DFT results

With r2SCAN, we obtain for InBa (No. 139) an incompressibility of 26 GPa.